{"compound": "Cl6 Cs1 Sn1 Tl1", "space_group": "F-43m, #216", "method": "r²SCAN+rVV10", "net magnetization [Bohr magnetons per atom]": 0.00}